Calculated properties

1. iPrOH adsorbed on bare GaAs(110), coverage 0.74 per nm², intact: r²SCAN+rVV10 length of the shortest adsorbate-to-surface O-Ga bond 2.06 angstrom, largest change in C–O bond distance upon adsorption 0.034 angstrom, largest change in O–H bond distance upon adsorption 0.017 angstrom